Simulation summary

Compound & System & Theory & Remark & Stable charge state at the VBM of In$_{0.5}$Ga$_{0.5}$As [e] & Stable charge state for the Fermi level at the In$_{0.5}$Ga$_{0.5}$As conduction band minimum [e] \\
\hline
V_As near the interface of Al$_2$O$_3$ with cation-terminated In$_{0.5}$Ga$_{0.5}$As(001) & Al$_2$O$_3$ on the lower cation-terminated (001) side of In$_{0.5}$Ga$_{0.5}$As, interface 2, site 1.9 Å into the In$_{0.5}$Ga$_{0.5}$As with a coordination shell of 2 Ga and 2 In & HISS & one site in one model; shallow levels aren't counted; includes a wider rearrangement of the stack; the defect moves or rebonds away from this site & 3 & 1 \\